Compound, Space group, System, Functional, Remark, Result
TiTa2Nb2, C2/m, -, HISS, -, computed electronic band gap 0.00 eV
TaMn2Si, Fm-3m, "(110) surface, 8.2 Å film", PBEsol+DMFT, -, computed electronic band gap 0.00 eV
Al6P2As3Sb, P3m1, "neutral P-on-Sb antisite, 48-atom cell", MS2, -, computed maximum gap around the Fermi energy 1.231 eV; computed gap between the highest occupied and lowest unoccupied levels 1.231 eV
BaCaPdO3, "C2/c, No. 15", -, vdW-DF-cx, -, E_form -2.26 eV atom⁻¹
SnPtS3Te, "P3m1, No. 156", "N_S (site 2 of 3), site fraction 1/12", SevenNet-l3i5 (machine-learned potential), doubtful: it includes the strain energy of another functional's geometry, substitution energy 3.06 eV
ScTiNi, P-62m, -, DFT-LDA, doubtful: it includes the strain energy of another functional's geometry, E_form -0.34 eV atom⁻¹
LaIrNi2(11-20) slab, "R3m, No. 160", film thickness 6.3 Å, rMS-RPBEl, -, computed electronic band gap 0.00 eV
K2CdSbH(100) slab, "P2_1/m, No. 11", film thickness 7.1 Å, GGA-PBEsol, -, VBM depth below vacuum 2.05 eV
YAgS2, "C2/m, No. 12", "neutral V_Ag, 32-atom supercell, referenced to the pure elements", HSE06 hybrid DFT, doubtful: it includes the strain energy of another functional's geometry, formation enthalpy 1.66 eV
SrCa2Zn2Ga7, "R-3m, No. 166", -, GGA-PBEsol, doubtful, V/N 19.4 Å3/atom
ZrS2I2, -, sheet, GGA-PBEsol, -, VBM depth below vacuum 6.06 eV
HfVSnS6, "Cm, No. 8", "freestanding sheet, 1L", r²SCAN+D3(BJ), -, E_form -1.04 eV atom⁻¹
Pt2Pd8Sn, "P-1, No. 2", "neutral Sn_Pt, supercell of 33 atoms", r2SCAN meta-GGA, -, mean outward NN displacement Δr around the defect 0.009 Å; greatest distance moved by any host atom 0.036 Å
CsZnAs(11-20) slab, "P-6m2, No. 187", film thickness 6.3 Å, r²SCAN+SOC, -, EA 2.17 eV
Cs7Fe4F15, "P2_1/c, No. 14", "Ga_Fe (site 1 of 2), site fraction 1/8", HSE06 hybrid DFT, -, computed gap between the highest occupied and lowest unoccupied levels 0.304 eV; cell spin magnetic moment 27 Bohr magnetons; largest local spin magnetic moment μ_spin 3.623 Bohr magnetons
Ca2PtLi, "Cm, No. 8", -, r2SCAN meta-GGA, -, electronic DOS in a window of about ±0.4 eV centered on the Fermi energy 0.512 states/eV per atom
GaAl2PSb2(100) slab, "Imm2, No. 44", film thickness 6.3 Å, DFT-LDA, doubtful: it includes the strain energy of another functional's geometry, specific surface energy 0.76 J/m²
Sb6S4Se2Te3, -, "neutral V_Sb (site 5 of 6) in a sheet, 30-atom supercell, referenced to the pure elements", GGA-PBEsol, -, formation enthalpy 1.58 eV
YAg5, F-43m, "In substituting for Ag (6-fold site), 1 in 20", r2SCAN meta-GGA, -, electronic DOS in a window of about ±0.4 eV centered on the Fermi energy 0.439 states/eV per atom
PdSnS, Pca21, -, r2SCAN meta-GGA, -, bulk modulus K 104 GPa
ordered InP0.4As0.2Sb0.4, "Imm2, No. 44", -, GGA-PBEsol, without LO-TO splitting, maximum zone-center phonon frequency (no LO-TO splitting) 315 cm^-1
TiSiC2, "R3m, No. 160", -, GGA-PBEsol, without LO-TO splitting, maximum zone-center phonon frequency (no LO-TO splitting) 810 cm^-1
Sr2MgAu3Al4, P-4m2, "neutral Au-on-Al antisite (site 2 of 3), 30-atom cell", HSE06 hybrid DFT, -, electronic DOS in a window of about ±0.4 eV centered on the Fermi energy 0.419 states/eV per atom
AuAg(11-20) slab, "P-6m2, No. 187", film thickness 7.1 Å, r²SCAN+rVV10, doubtful, electronic DOS in a window of about ±0.2 eV centered on the Fermi energy 0.350 states/eV per atom
BaMnN3, "Cmcm, No. 63", -, PBEsol+DMFT, -, largest paramagnetic-state d-shell local moment at long times 0.312 Bohr magnetons; maximum equal-time d-shell moment 1.930 Bohr magnetons; quasiparticle mass enhancement 1.309
AgCu4, I4/mmm, "(110) surface, 5.6 Å film", HSE06 hybrid DFT, doubtful: it includes the strain energy of another functional's geometry, specific surface energy 1.19 J/m²
Ga7P3As2Sb2, "Cm, No. 8", "neutral V_P (site 3 of 3), supercell of 42 atoms", GGA-PBEsol, -, mean outward NN displacement Δr around the defect -0.214 Å; greatest distance moved by any host atom 0.518 Å
MnAlTe4, "P2/m, No. 10", "freestanding sheet, thickness of 2 layers", r²SCAN+rVV10, -, net spin moment 0.47 μ_B/atom
Fr2PoCl4Br2(101) slab, "I4/mmm, No. 139", film thickness 12.4 Å, HSE12, -, computed electronic band gap 4.23 eV
MgVCo2, P4/mmm, "(110) surface, 6.1 Å film", r²SCAN+rVV10, doubtful, computed electronic band gap 0.00 eV
Sr2Cu2O3, C2/m, -, GGA-PBEsol, -, V/N 17.9 Å3/atom
BaThSb2, "R-3m, No. 166", -, GGA-PBEsol, -, computed electronic band gap 0.00 eV